SrHfS4 (P21), (211) surface
functional: r2SCAN+rVV10
remark: may be polar
surface energy: 0.62 J/m2

Nb-Mo-Sn compound NbMoSn$_{2}$ (Pmm2)
functional: r²SCAN
magnetic moment: 0.00 μB/atom

antiperovskite Sc$_{3}$PbB
functional: r²SCAN
bulk modulus: 84 GPa

magnesium beryllium sulfide (MgBeS$_{2}$) (Pmn2$_{1}$)
functional: r2SCAN+rVV10
density: 2.52 g/cm³
energy above competing phases: 50 meV/atom
cohesive energy: 4.38 eV/atom

CaTi2O4 (I4122)
functional: r²SCAN
bulk modulus: 128 GPa

MoAgAsS (R3m)
functional: AFQMC on cohesion (with the RPA's size correction)
cohesive energy by AFQMC: 4.33 eV per atom
share of the cohesive energy that comes from correlation: 83 %

Mg$_{2}$AsN$_{3}$ (Cmc2$_{1}$)
functional: HSE
calculated band gap: 4.15 eV

magnesium titanium nitride (Mg$_{6}$Ti$_{8}$N$_{7}$) (R$\bar{3}$m)
functional: r²SCAN
shear modulus: 75.1 GPa
Young's modulus: 183 GPa

As$_{4}$Te$_{4}$ (P2$_{1}$/c), (10$\bar{1}$) slab
functional: r2SCAN+rVV10
surface energy: 0.21 J/m2

3R-CuFeO$_{2}$, transition: Néel
functional: HSE06 fit to orders
Curie-Weiss temperature by the fit to orders in HSE06: 32 K

NaScGaZr$_{2}$N$_{5}$ (P3m1)
functional: r²SCAN
formation energy: -1.48 eV/atom

manganese hafnium titanium nitride (MnHfTi$_{2}$N$_{3}$) (P4/nmm)
functional: a learned potential, on a structure that the potential relaxed and DFT didn't
volume by a learned potential, on a structure that it relaxed and DFT didn't: 10.55 Å³ per atom
formation energy by a learned potential, on a structure that it relaxed and DFT didn't: -1.503 eV per atom
energy above rivals by a learned potential, on a structure that it relaxed and DFT didn't: 68 meV per atom